Simulation summary

- ordered In$_{0.4}$Al$_{0.6}$Sb (space group R3m): HISS volume 31 Å³ per atom
- MgZn4SSe4 (space group I-4m2): HSE calculated band gap 2.7 eV
- Al$_{2}$Cu$_{2}$MgNiZr$_{3}$ (space group Amm2): r²SCAN electron-phonon coupling constant λ 0.362, electrons' mean free path at 300 K 3.368 nm
- AlCuTi (space group Immm): vdW-DF-cx density of states within about 0.2 eV of the Fermi level 0.967 states/eV per atom
- AgAuBa$_{2}$Se$_{2}$Te$_{4}$Y$_{2}$ (space group Amm2): HSE calculated smallest direct gap 1.759 eV
- Al$_{3}$Ir$_{2}$PdZr$_{3}$ (space group P$\bar{6}$2m): SevenNet-l3i5 (machine-learned potential) (remark: without LO-TO splitting) top optical phonon 309 cm⁻¹
- Br$_{4}$GaHg (space group P$\bar{1}$), at 4.5 GPa: B1WC calculated smallest direct gap 3.387 eV
- F$_{6}$NiRh (space group R$\bar{3}$), -1.2% (0001) biaxial strain: GGA-PBEsol lowest optical phonon at the zone centre (negative if imaginary) 144.6 cm⁻¹
- LaPdSi (space group P$\bar{6}$m2), uniaxial strain ε = -2.4% along [1$\bar{1}$00]: LAK calculated band gap 0.0 eV
- AsB$_{5}$N$_{3}$P (space group Imm2), (100) in-plane biaxial strain of +4.5%, no out-of-plane cell relaxation: mBEEF calculated band gap 0.6 eV
- CoIrV (space group P6$_{3}$/mmc), +1.5% (0001) biaxial strain: DFT-LDA volume 12 Å³ per atom
- NSc$_{2}$ (space group I4$_{1}$/amd): r²SCAN resistivity at 300 K 97 μΩ cm